Task: estimate the r²SCAN+rVV10 on rescaled rev-vdW-DF2 geometries result for Pd_Co in CoSi(100) (Co/Si-terminated, site depth 0.1 Å) (remark: the same calculation in rev-vdW-DF2 missed its lab check on pure metals; the slab may have a lower magnetic state).
Answer: segregation energy (from the like site 4.3 Å deep, negative if this site is favored) -1.47 eV

Task: estimate the HSEsol result for $\mathrm{Ca_{Sn}}$ in rutile stannic oxide (P4$_2$/mnm, No. 136) (in its lowest form at each charge) (remark: the supercell may bias an open shell's anisotropy; not checked against measurements).
Answer: slope of the formation energy with tensile biaxial strain in the (001) plane (charge -1, Fermi level at the valence band top) -196 meV/% and slope of the formation energy with tensile strain under uniaxial stress along [100] (charge -1, Fermi level at the valence band top) -39 meV/%

Q: What does r2SCAN give for the ($\mathrm{C_{O}}$ + $\mathrm{Hf_{Ga}}$) complex in monoclinic gallia (in its lowest form at each charge) (remark: not checked against measurements)?
A: The lowest principal value of the elastic dipole (positive if it expands the crystal) (charge -1, Fermi level at the valence band top) is 17.0 eV, the middle principal value of the elastic dipole (positive if it expands the crystal) (charge -1, Fermi level at the valence band top) is 19.6 eV and the highest principal value of the elastic dipole (positive if it expands the crystal) (charge -1, Fermi level at the valence band top) is 22.0 eV.

Task: estimate the r²SCAN+rVV10 result for the band of the bend of OH bonded to three Mg (mixed with the bend of OH bonded to Hf and three Mg; the 4th highest in wavenumber of 4 such; 6 modes per cell) at the reacting site after the step O-H* + Hf(NMe2)4 → O-Hf(NMe2)3* + HNMe2 on hydroxylated MgO(111) surface (13.1 bridging OH/nm²) (0.9 nm² cell) (remark: not checked against measurements; the product may have lower forms; less sure, as it couples to atoms that were held).
Answer: infrared intensity (per cell, field normal to the surface) 27 km/mol

Q: What does HSE06 give for Zn on Al's site near the interface of amorphous Al2O3 on amorphous InGa3Zn2O8 (2.0 Å into the amorphous Al2O3 from interface 2, at a site bonded to 4 O) (remark: one site in one model; a metastable level; this method missed its lab check; includes rebonding)?
A: The vertical level above valence band of amorphous InGa3Zn2O8 (charge 0 to -1) is 3.41 eV, the relaxation energy after the vertical transition (charge 0 to -1) is 1.87 eV and the mass-weighted displacement ΔQ between the charge states (0/-1) is 9.1 amu^½ Å.

Task: estimate the RPBE on rescaled r²SCAN geometries result for the complex of an interstitial O atom and a substitutional P_Ru defect in ruthenium metal (P6$_3$/mmc, No. 194) (96-site supercell, 1.66 Å apart, sharing no host neighbours, O beside 3 Ru) (remark: not checked against measurements).
Answer: binding energy (positive if they attract) 1.296 eV

Task: estimate the r²SCAN ΔSCF result for an In atom (with a share of the trapped electrons; neighbours O at 2.19, 2.23, 2.25, 2.36 and 2.62 Å; nearest metal Zn at 2.95 Å; 1.92 Å from the defect) at an O vacancy (charge 0; the missing O was bonded to 1 In and 3 Zn; nearest metals In at 1.9 Å, Zn at 2.0 Å, Zn at 2.3 Å, Zn at 2.4 Å and In at 2.9 Å) in amorphous indium zinc oxide with an atomic In:Zn ratio of 1:1 (remark: not checked against measurements; a learned potential made the glass; it may ionize in a larger cell).
Answer: core-level In 3d binding-energy shift (relative to its element's mean in the defect-free film) -0.51 eV

Q: What does r2SCAN give for an O atom (bonded to 2 In and 2 Zn; 3.32 Å from the defect) at an O vacancy holding two H (charge 0; as two H on metals; the missing O was bonded to 2 In and 2 Zn; nearest metals In at 2.0 Å, Zn at 2.1 Å, Zn at 2.2 Å, In at 2.9 Å and Ga at 3.1 Å) in non-crystalline In–Ga–Zn oxide with [In]:[Ga]:[Zn] = 1:1:4 (remark: not checked against measurements; a learned potential made the glass; with the core hole its sign may differ)?
A: The initial-state O 1s binding-energy shift (relative to its element's mean in the defect-free film) is -0.28 eV and the initial-state O 1s binding-energy shift (relative to the same atom without the defect) is -0.10 eV.

Task: estimate the PBEsol ΔSCF on r²SCAN+rVV10 geometries result for an N atom (bonded to 2 C and In; accepting an H bond from O) of intact adsorbed In(NMe2)3 on amorphous InGaZnO$_4$ surface with OH at an areal density of 6.9 nm⁻² (coverage 0.86 per nm²) (remark: not checked against measurements; one small patch, and a learned potential made the glass; the surface is metastable, as it has a lower form).
Answer: core-level N 1s binding-energy shift (relative to N bonded to 2 C and In in gaseous In(NMe2)3) 0.20 eV

Q: What does r²SCAN+rVV10 give for the band of the symmetric N-H stretch of NH2 bonded to Si (2 modes per cell) at the reacting site before the step N-H* + HfCl4 → N-HfCl3* + HCl on amorphous Si3N4 with 4.3 NH2 and 4.3 NH per nm² (1.2 nm² cell) (remark: such values missed their lab check in r2SCAN+rVV10; one small patch, and a learned potential made the glass)?
A: The harmonic wavenumber (intensity-weighted mean) is 3486 cm-1, the anharmonic wavenumber (Morse estimate) is 3328 cm-1 and the harmonic wavenumber with D in place of H is 2520 cm-1.

Task: estimate the r²SCAN+rVV10 result for a slab of Pca2_1 Hf$_{0.5}$Zr$_{0.5}$O$_2$(111) in contact on both sides with the (111) surface of short-circuited iridium electrodes (6 cation planes thick, ordered alloy, fcc Ir strained to fit the film, abrupt single-domain model, polarization counted from cubic fluorite, with 1/2 O added and 1/2 H added for each outermost cation at its top interface, polarized away from the top interface) (remark: not checked against measurements).
Answer: out-of-plane electric field in the film (negative if it opposes the polarization) -1.7 MV/cm

Q: What does r²SCAN with semicore states give for an In atom (bonded to 6 O at 2.07 to 2.38 Å) in amorphous indium gallium oxide with an atomic In:Ga ratio of 1:1 (defect-free, quenched sample 7) (remark: such values missed their lab check, which had only other elements; a learned potential made the glass)?
A: The quadrupole coupling C_Q of ¹¹⁵In is -162 MHz.